{"formula": "gas-phase reaction TaCl5 + H2O → TaCl4(OH) + HCl", "xc": "PBE0-D3(BJ)", "remark": "not checked against measurements", "reaction enthalpy at 298 K [kJ mol⁻¹]": -2.1, "entropy of reaction at 298 K and 1 bar [J/(mol K)]": 10}
{"formula": "gas-phase reaction La(NiPr2)3 → LaH(NiPr2)2 + iPrN=CMe2", "xc": "PBE0-D3(BJ)", "remark": "not checked against measurements", "reaction enthalpy at 298 K [kJ mol⁻¹]": 184.5, "entropy of reaction at 298 K and 1 bar [J/(mol K)]": 209}
{"formula": "the gas-phase reaction Ru(cod)(CO)3 → Ru(cod)(CO)2 + CO", "case": "cod: 1,5-cyclooctadiene", "xc": "r2SCAN-D4//PBE0-D3(BJ)", "remark": "the same calculation in ωB97M-V missed its lab check", "reaction enthalpy at 298 K [kJ mol⁻¹]": 150.0}
{"formula": "gas-phase reaction W((CH3)3CN)2(N(CH3)2)2 → W((CH3)3CN)2(CH3NCH2) + HN(CH3)2", "xc": "PBE0-D3(BJ)", "remark": "not checked against measurements; a species has a lower, rearranged form", "reaction enthalpy at 298 K [kJ mol⁻¹]": 270.0, "entropy of reaction at 298 K and 1 bar [J/(mol K)]": 177}
{"formula": "the gas-phase reaction SiCl4 + H2S → SiCl3(SH) + HCl", "xc": "ωB97M(2)//PBE0-D3(BJ)", "remark": "not checked against measurements", "reaction enthalpy at 298 K [kJ mol⁻¹]": 32.1}
{"formula": "gas-phase reaction CH3CN → CH2CN + H", "xc": "PBE0-D3(BJ)", "reaction enthalpy at 298 K [kJ mol⁻¹]": 384.4, "entropy of reaction at 298 K and 1 bar [J/(mol K)]": 120}
{"formula": "the gas-phase reaction MoO2(acac)2 → MoO(acac)2 + O", "case": "acac: acetylacetonate", "xc": "ωB97M-V//PBE0-D3(BJ)", "remark": "not checked against measurements; unsure, as CCSD(T) disagrees; a ground state's spin is unsure", "reaction enthalpy at 298 K [kJ mol⁻¹]": 485.7}
{"formula": "gas-phase reaction NiO → Ni + O", "xc": "r2SCAN+rVV10//PBE0-D3(BJ)", "remark": "not checked against measurements; a ground state's spin is unsure", "reaction enthalpy at 298 K [kJ mol⁻¹]": 416.5}
{"formula": "AlF3 + CH3OH → Al(CH3O)F2 + HF (gas-phase protonolysis)", "xc": "PW6B95-D3(BJ)//ωB97X-D3(BJ)", "enthalpy of reaction at 298 K [kJ mol⁻¹]": 41.0}
{"formula": "gas-phase reaction TiCl4 + SiH4 → TiHCl3 + SiH3Cl", "xc": "PBE0-D3(BJ)", "remark": "not checked against measurements", "reaction enthalpy at 298 K [kJ mol⁻¹]": 91.1, "entropy of reaction at 298 K and 1 bar [J/(mol K)]": 31}
{"formula": "SiH2I2 + OH → SiHI2 + H2O (abstraction, gas phase)", "xc": "CCSD(T)//ωB97X-D3(BJ)", "enthalpy of reaction at 298 K [kJ mol⁻¹]": -128.8}
{"formula": "the gas-phase reaction HfH4 + H2O → HfH3(OH) + H2", "xc": "PBE0-D3(BJ)", "remark": "not checked against measurements", "reaction enthalpy at 298 K [kJ mol⁻¹]": -201.1, "entropy of reaction at 298 K and 1 bar [J/(mol K)]": -8}
{"formula": "gas-phase reaction SnBr4 + H2O → SnBr3(OH) + HBr", "xc": "ωB97M(2)//PBE0-D3(BJ)", "remark": "not checked against measurements", "reaction enthalpy at 298 K [kJ mol⁻¹]": 71.2}
{"formula": "gas-phase reaction SiH2(NEt2)2 + NH3 → SiH(NH2)(NEt2)2 + H2", "xc": "CCSD(T)//PBE0-D3(BJ)", "reaction enthalpy at 298 K [kJ mol⁻¹]": -58.9}
{"formula": "gas-phase reaction HfCp2Cl2 + SiH(NH2)3 → HfHCp2Cl + SiCl(NH2)3", "case": "second reactant: a molecular model of a hydride on nitride; surface modeled: silicon nitride", "xc": "ωB97M-V//ωB97X-D3(BJ)", "remark": "not checked against measurements", "enthalpy of reaction at 298 K [kJ mol⁻¹]": 51.9, "Gibbs free energy of the products relative to the reactants at 100 °C and 1 bar [kJ mol⁻¹]": 48.3, "Gibbs free energy of the products relative to the reactants at 200 °C and 1 bar [kJ mol⁻¹]": 47.3, "Gibbs free energy of the products relative to the reactants at 300 °C and 1 bar [kJ mol⁻¹]": 46.3, "Gibbs free energy of the products relative to the reactants at 400 °C and 1 bar [kJ mol⁻¹]": 45.2}
{"formula": "the gas-phase abstraction Pt(MeCp)(CH3)3 + NH2 → Pt(cyclo[C(CH2)CHCHCHCH])(CH3)3 + NH3", "xc": "ωB97M-V//ωB97X-D3(BJ)", "remark": "this method missed its lab check on transition metals' reaction enthalpies", "enthalpy of reaction at 298 K [kJ mol⁻¹]": -60.1, "Gibbs free energy of the products relative to the reactants at 100 °C and 1 bar [kJ mol⁻¹]": -58.2, "Gibbs free energy of the products relative to the reactants at 200 °C and 1 bar [kJ mol⁻¹]": -58.3, "Gibbs free energy of the products relative to the reactants at 300 °C and 1 bar [kJ mol⁻¹]": -58.5, "Gibbs free energy of the products relative to the reactants at 400 °C and 1 bar [kJ mol⁻¹]": -58.9}
{"formula": "gas-phase reaction Sc(OEt)3 → Sc(OH)(OEt)2 + C2H4", "xc": "r2SCAN-D4//PBE0-D3(BJ)", "remark": "not checked against measurements", "reaction enthalpy at 298 K [kJ mol⁻¹]": 68.3}
{"formula": "gas-phase reaction in which the acetylacetonate complex Ir(acac)(CO)2 oxidatively adds CH3OH to afford IrH(CH3O)(acac)(CO)2", "case": "acac: acetylacetonate", "xc": "ωB97M-V//ωB97X-D3(BJ)", "remark": "this method missed its lab check on transition metals' reaction enthalpies", "enthalpy of reaction at 298 K [kJ mol⁻¹]": 33.9, "Gibbs free energy of the products relative to the reactants at 100 °C and 1 bar [kJ mol⁻¹]": 96.1, "Gibbs free energy of the products relative to the reactants at 200 °C and 1 bar [kJ mol⁻¹]": 113.3, "Gibbs free energy of the products relative to the reactants at 300 °C and 1 bar [kJ mol⁻¹]": 130.3, "Gibbs free energy of the products relative to the reactants at 400 °C and 1 bar [kJ mol⁻¹]": 147.3}
{"formula": "gas-phase reaction BiH2(NHMe) → BiH3 + HN=CH2", "xc": "r2SCAN-D4//PBE0-D3(BJ)", "remark": "not checked against measurements", "reaction enthalpy at 298 K [kJ mol⁻¹]": 84.3}
{"formula": "gas-phase formation of BBr2SiH3 and HBr from BBr3 and SiH4 by silylation", "xc": "CCSD(T)//ωB97X-D3(BJ)", "remark": "not checked against measurements", "enthalpy of reaction at 298 K [kJ mol⁻¹]": 76.4}
{"formula": "gas-phase reaction WOI4 → WOI3 + I", "xc": "ωB97M-V//PBE0-D3(BJ)", "remark": "not checked against measurements; unsure, as CCSD(T) disagrees", "reaction enthalpy at 298 K [kJ mol⁻¹]": 86.4}
{"formula": "the gas-phase reaction NbF5 → NbF4 + F", "xc": "CCSD(T)//PBE0-D3(BJ)", "remark": "not checked against measurements", "reaction enthalpy at 298 K [kJ mol⁻¹]": 511.7}
{"formula": "gas-phase reaction SnH3(nPr) → SnH4 + propene", "xc": "PBE0-D3(BJ)", "remark": "not checked against measurements", "reaction enthalpy at 298 K [kJ mol⁻¹]": 103.7, "entropy of reaction at 298 K and 1 bar [J/(mol K)]": 139}
{"formula": "gas-phase reaction HfEt4 → HfHEt3 + C2H4", "xc": "ωB97M(2)//PBE0-D3(BJ)", "remark": "not checked against measurements", "reaction enthalpy at 298 K [kJ mol⁻¹]": 128.3}
{"formula": "gas-phase reaction Si(CH3)3(OCH3) + cyclo[NHSiH2NHSiH2] → Si(CH3)3(cyclo[NSiH2NHSiH2]) + CH3OH", "case": "second reactant: a molecular model of a silazane ring of two Si; surface modeled: silicon nitride", "xc": "r2SCAN-D4//ωB97X-D3(BJ)", "remark": "not checked against measurements; a structure keeps a stray imaginary mode", "enthalpy of reaction at 298 K [kJ mol⁻¹]": 23.9}
{"formula": "gas-phase reaction SiH2Br2 → SiH2Br + Br", "xc": "RPBE//PBE0-D3(BJ)", "remark": "not checked against measurements", "reaction enthalpy at 298 K [kJ mol⁻¹]": 346.0}
{"formula": "gas-phase reaction CH3CH(CH3)NCH2 → CH3CHCH2 + CH2NH", "xc": "RPBE//PBE0-D3(BJ)", "remark": "not checked against measurements", "reaction enthalpy at 298 K [kJ mol⁻¹]": 62.7}
{"formula": "gas-phase reaction WO2Br2 → WO2Br + Br", "xc": "optB88-vdW//PBE0-D3(BJ)", "remark": "not checked against measurements", "reaction enthalpy at 298 K [kJ mol⁻¹]": 389.7}
{"formula": "gas-phase reaction AlMe2(NHEt) → AlHMe2 + HN=CHMe", "xc": "CCSD(T)//PBE0-D3(BJ)", "remark": "not checked against measurements", "reaction enthalpy at 298 K [kJ mol⁻¹]": 184.1}
{"formula": "gas-phase reaction Ti(C5Me5)(OMe)3 + NH3 → Ti(C5Me5)(NH2)(OMe)2 + MeOH", "xc": "PBE0-D3(BJ)", "remark": "not checked against measurements", "reaction enthalpy at 298 K [kJ mol⁻¹]": 61.7, "entropy of reaction at 298 K and 1 bar [J/(mol K)]": 17}
{"formula": "gas-phase reaction Sb(SiMe3)3 + NH3 → Sb(SiMe3)2(NH2) + SiHMe3", "xc": "r2SCAN-D4//PBE0-D3(BJ)", "remark": "not checked against measurements", "reaction enthalpy at 298 K [kJ mol⁻¹]": 78.2}
{"formula": "gas-phase ligand-exchange reaction HfCl4 + Zn(C2H5)2 → Hf(C2H5)Cl3 + Zn(C2H5)Cl", "xc": "CCSD(T)//ωB97X-D3(BJ)", "remark": "not checked against measurements", "enthalpy of reaction at 298 K [kJ mol⁻¹]": 24.4}